Calculated properties

Calculations on CaScGa (P4/nmm, No. 129) with r2SCAN yield a closest Sc–Ga contact distance of 2.78 Å and a closest Ca–Ga contact distance of 3.00 Å.
With r2SCAN, we obtain for Zr$_2$TaRu$_5$Si$_2$ (P4/mbm, No. 127) an absolute value of the nuclear quadrupole coupling constant of tantalum of 107 MHz, a highest Ta NQR frequency of 23.0 MHz, a main component V$_{zz}$ of the EFG tensor at Si of -0.76 ×10²¹ V/m² and a η$_Q$(Si) of 0.28.
With r2SCAN, we obtain for Eu$_6$CrSi$_2$S$_{14}$ (P3, No. 143) a heat of formation of -1.66 eV per atom.
Calculations on La$_4$Pd$_3$Au (Pmm2, No. 25) with r2SCAN yield an electronic DOS at the Fermi energy of 0.81 per eV per atom.